{"formula": "Hf3VN", "sg": "Pm-3m", "xc": "rSCAN", "DOS near EF (about ±0.2 eV) [states/eV per atom]": 0.693}
{"formula": "Nb3Al5", "sg": "Pmmm", "xc": "LDA+SOC", "DOS near EF (about ±0.2 eV) [states/eV per atom]": 0.562}
{"formula": "NaGaSn", "sg": "P6_3/mmc", "xc": "LDA", "DOS near EF (about ±0.2 eV) [states/eV per atom]": 0.100}
{"formula": "AlLa3Y2", "sg": "P4/mmm", "xc": "LDA", "DOS near EF (about ±0.2 eV) [states/eV per atom]": 1.242}